Simulation summary

- CoC2N4H2 (Pnnm): r2SCAN meta-GGA H 1s electron count per atom (filled states) 0.5, centre of gravity of the occupied H 1s states with respect to the top of the valence band -9.32 eV
- Ti4MnFe3 (P4/mmm, No. 123): r2SCAN meta-GGA net magnetic moment μ 0.00 μ_B/atom